Simulation summary

compound, symmetry, case, functional, remark, result
Zn3AuNiPtZr3, P3, -, r²SCAN, -, mean density of states in a window of roughly ±0.4 eV centred on E_F 0.563 states/eV per atom
tetragonal yttrium oxide chloride, P4/nmm, -, HSE06@PBE, -, computed bandgap energy 6.65 eV
TaCoNi2, I-4m2, -, PBEsol, -, computed bandgap energy 0.00 eV
In2NP, Pmm2, "O-for-N substitution (O_N) (site 2 of 2), site fraction 1/6", HSE06, -, computed highest occupied to lowest unoccupied eigenvalue gap 0.000 eV
ordered HfSSe0.5Te0.5, P1, "neutral Li interstitial (Li_i), 24-atom host supercell", r²SCAN+D3(BJ), -, maximum change in position of a host atom 0.167 Å
ordered Cd0.75Zn0.25S0.75Te0.25, Cm, "(010) slab, film thickness 10.3 Å", LDA, -, E_vac − E_VBM 5.84 eV
PtSSe, Cm, "sheet, 1 layer thick", r²SCAN+D3(BJ), doubtful, E_vac − E_VBM 5.99 eV
ordered TaWS3.5Se0.5, Cm, -, HISS, doubtful, computed direct band gap 0.624 eV
MgP2, P43212, -, vdW-DF-cx, -, computed largest E_g near the Fermi energy 1.459 eV; computed highest occupied to lowest unoccupied eigenvalue gap 1.459 eV
Zr5Sb3P, P63/mcm, "neutral N interstitial (N_i), 36-atom host supercell", LDA, -, mean density of states in a window of roughly ±0.4 eV centred on E_F 0.550 states/eV per atom
Y4AsTe3, Cmmm, "neutral Te monovacancy (V_Te) (site 2 of 2), 32-atom host supercell", optB88-vdW, -, mean density of states in a window of roughly ±0.4 eV centred on E_F 0.518 states/eV per atom
Na2CN2 (sodium carbodiimide), C2/m, -, LDA, -, volume per atom 12.1 Å³/atom